Computed values

Sr3LuBi3 [Pnma, No. 62]
functional: r2SCAN+rVV10
ΔHf: -1.1 eV/atom

Zn2GeSiN4 [I-4]
functional: HSE06 hybrid DFT
ΔHf: -0.6 eV/atom

Y4ZrN3Cl4 [R-3m, No. 166]
functional: r2SCAN+D4
ΔHf: -2.2 eV/atom

CuCd3AlTe5 [C222_1, No. 20]
functional: r2SCAN+rVV10
ΔHf: -0.5 eV/atom

NbSb3O7 [P-1]
functional: HSE06 hybrid DFT
ΔHf: -1.7 eV/atom

Li4MoO5 [P-1, No. 2]
functional: r2SCAN+U
ΔHf: -2.2 eV/atom

ordered GaTa0.5Nb1.5O6 [Cm, No. 8]
functional: r2SCAN meta-GGA
ΔHf: -2.7 eV/atom

Ti3NbCu2 [P4mm]
functional: r2SCAN meta-GGA
ΔHf: 0.0 eV/atom

TiNbMo2N2 [P4mm, No. 99]
functional: r2SCAN meta-GGA
ΔHf: -1.0 eV/atom

AuCdIn [R-3m]
functional: r2SCAN meta-GGA
ΔHf: -0.3 eV/atom

ScZr2Nb12 [I4/mmm]
functional: r2SCAN meta-GGA
ΔHf: 0.0 eV/atom

Ag4Au2Bi [Cmcm]
functional: r2SCAN meta-GGA
ΔHf: 0.0 eV/atom

CaPd3O4 [Pm-3n]
functional: r2SCAN meta-GGA
ΔHf: -1.3 eV/atom

olivine-type Mg2GeSe4
functional: r2SCAN meta-GGA
ΔHf: -1.0 eV/atom

blossite (Cu2V2O7)
functional: r2SCAN+U
ΔHf: -1.8 eV/atom

TiSe7 [P2_1/m, No. 11]
functional: r2SCAN+D4
ΔHf: -0.4 eV/atom

BiZrTe3 [R3m]
functional: r2SCAN+D3
ΔHf: -0.6 eV/atom

Li16BeCl18 [C222, No. 21]
functional: r2SCAN meta-GGA
ΔHf: -2.0 eV/atom

RhAsSe [Pca21]
functional: r2SCAN+rVV10
ΔHf: -0.7 eV/atom

AuIn2 [R-3m, No. 166]
functional: r2SCAN meta-GGA
ΔHf: -0.2 eV/atom
experiment: AuIn2 (Fm-3m): formation enthalpy = -18 kcal/mol (298.15 K)

C15 YFe2 [Fd-3m, No. 227]
functional: r2SCAN meta-GGA
ΔHf: 0.0 eV/atom

MgTi5B4N4 [R-3m]
functional: r2SCAN meta-GGA
ΔHf: -1.4 eV/atom

Sr2HfGeO6 [I4/m]
functional: r2SCAN meta-GGA
ΔHf: -3.1 eV/atom

RhIrSb2S2 [P2_1, No. 4]
functional: r2SCAN meta-GGA
ΔHf: -0.6 eV/atom